Computed values

| compound | space group | system | functional | remark | E_f [eV] |
|---|---|---|---|---|---|
| monoclinic Cr₅Te₈ | - | neutral Cr interstitial, supercell of 26 atoms, under tellurium-rich conditions | DFT-LDA | doubtful: it includes the strain energy of another functional's geometry | 0.88 |
| B2 ZrRu | Pm-3m | neutral Ru vacancy, 32-atom cell, Zr-rich | MACE-MPA-0 (machine-learned potential) | - | 0.78 |
| Ba₃SnS₅ | I4/mcm | neutral S vacancy defect (6-fold site), supercell size: 36 atoms, reference: pure elements | SevenNet-l3i5 (machine-learned potential) | - | 0.86 |
| ThFe₂CSi | Cmcm | neutral Si vacancy defect, supercell size: 30 atoms, reference: pure elements | r2SCAN meta-GGA | doubtful: it includes the strain energy of another functional's geometry | 1.94 |
| Mo4Se4TeS3 | Cm | neutral S-on-Se antisite (site 3 of 4), 24-atom cell, from the pure elements | DFT-LDA | doubtful: it includes the strain energy of another functional's geometry | -0.79 |
| In2GaAlO6 | R3 | neutral Ga vacancy, 40-atom cell, from the pure elements | DFT (PBE) | - | 8.42 |
| GaAlO₃ | R3c | neutral Al-on-Ga antisite defect, supercell size: 40 atoms, reference: pure elements | PET-OMat-S (machine-learned potential) | - | -2.95 |
| Al₄GaN₅ | R3m | neutral Ga vacancy defect, supercell size: 40 atoms, reference: pure elements | DFT (PBEsol) | - | 7.53 |
| ZrTiN₂ | P4/mmm | neutral Ti vacancy defect, supercell size: 32 atoms, reference: pure elements | MACE-MPA-0 (machine-learned potential) | - | 2.52 |
| In₆PAs₅ | Cm | neutral In-on-As antisite defect (site 4 of 5), supercell size: 36 atoms, reference: pure elements | DFT-LDA | doubtful: it includes the strain energy of another functional's geometry | 1.90 |
| InAlAsSb | R3m | neutral Al-on-Sb antisite defect, supercell size: 28 atoms, reference: pure elements | DFT (PBE) | - | 2.34 |
| BN | P-6m2 | neutral N interstitial, supercell of 48 atoms, under boron-rich conditions | DFT-LDA | doubtful: it includes the strain energy of another functional's geometry | 7.50 |
| α-quartz SiO2 | P3121 | neutral O vacancy, 27-atom cell, Si-rich | PBE+D4 | - | 1.11 |
| SnGe | Fmmm | neutral C interstitial defect, Sn-rich chemical potentials, 36 atoms per supercell, biaxial ε_∥ = +3% in (001) | MACE-MPA-0 (machine-learned potential) | - | 2.06 |
| FeIrMn₂ | Fm-3m | neutral Ir vacancy defect, supercell size: 32 atoms, reference: pure elements | LAK | doubtful: it includes the strain energy of another functional's geometry | 1.90 |
| Ga₇AlP₈ | P3m1 | neutral Al-on-Ga antisite defect (site 6 of 7), supercell size: 48 atoms, reference: pure elements | r2SCAN meta-GGA | doubtful: it includes the strain energy of another functional's geometry | -0.49 |
| gamma-Nb₅Si₃ | - | neutral Si vacancy defect, supercell of 32 atoms, under niobium-rich conditions | DFT (PBE) | - | 2.19 |
| TaSiAs | P4/nmm | neutral Si-on-Ta antisite defect, supercell size: 24 atoms, reference: pure elements | MACE-MPA-0 (machine-learned potential) | - | 3.29 |
| Pb₄S₂SeTe | P-1 | neutral S-on-Se antisite defect, supercell size: 32 atoms, reference: pure elements | r2SCAN meta-GGA | doubtful: it includes the strain energy of another functional's geometry | 0.01 |
| TiHfCN | R-3m | neutral C vacancy defect, supercell size: 32 atoms, reference: pure elements | DFT (PBEsol) | - | 1.30 |
| WC-type NbN | - | neutral H interstitial defect, N-rich chemical potentials, 36 atoms per supercell, biaxial ε_∥ = -0.8% in (0001) | DFT (PBE) | - | 0.91 |
| GaAl₃P₃As | Cm | neutral P vacancy defect (next to 2 Al and 2 Ga), biaxially strained by -1% in the (001) plane (ordered-cell indices), supercell of 32 atoms, chemical potentials of the pure elements | PET-OMat-S (machine-learned potential) | - | 3.28 |
| TaSiC₂ | P3m1 | neutral C vacancy defect (site 4 of 6), supercell size: 36 atoms, reference: pure elements | DFT-LDA | - | 2.21 |
| BiSb₃Te₆ | P1 | neutral Te-on-Sb antisite defect (site 1 of 3), supercell size: 30 atoms, reference: pure elements | DFT-LDA | doubtful: it includes the strain energy of another functional's geometry | 0.80 |